First-principles data

Task: estimate the DFT (PBEsol) result for In4Sc3Y (space group I4/mmm).
Answer: single-crystal elastic constant C33 92.98 GPa, single-crystal elastic constant C44 57.65 GPa, isotropic Poisson ratio (VRH) 0.285, polycrystalline P-wave velocity 4.311 km s⁻¹, vt (polycrystal) 2.363 km s⁻¹ and Debye temperature (elastic) 277.5 K